Simulation summary

rVV10 predicts that C5N4 (No. 161) (under an applied pressure of 2 GPa) (remark: without LO-TO splitting) has a highest Γ-point phonon frequency of 2296 cm^-1.
DFT-PBEsol gives Ca2Zn2Al (No. 71) (remark: without LO-TO splitting) a highest Γ-point phonon frequency of 284 cm^-1.
DFT-PBEsol gives Pb6SSe5 (No. 12) (remark: without LO-TO splitting) a highest Γ-point phonon frequency of 167 cm^-1.
PET-MAD-S 1.6 (machine-learned potential) predicts that Rb2Ag2SeTe (No. 187) (under biaxial strain of -3% in the (10-10) plane) (remark: without LO-TO splitting) has a highest Γ-point phonon frequency of 165 cm^-1.
r2SCAN+D4 predicts that AgLaTe2 (No. 166) (remark: without LO-TO splitting) has a highest Γ-point phonon frequency of 127 cm^-1.
DFT (r2SCAN) predicts that VNi6Bi (P4/mmm) (-1% biaxial strain in the (001) plane) (remark: without LO-TO splitting) has a highest Γ-point phonon frequency of 289 cm^-1.
MACE-MPA-0 (machine-learned potential) predicts that rutile NbO2 (P42/mnm) (on the lattice of MoO2) (remark: without LO-TO splitting) has a highest Γ-point phonon frequency of 529 cm^-1.
PET-MAD-S 1.6 (machine-learned potential) predicts that LaCu2B2C (No. 139) (remark: without LO-TO splitting) has a highest Γ-point phonon frequency of 1130 cm^-1.